At the PET-OMAD-S (machine-learned potential) level, Y2Sc2CSb2 (I4/mmm) shows a bulk modulus of 76 GPa.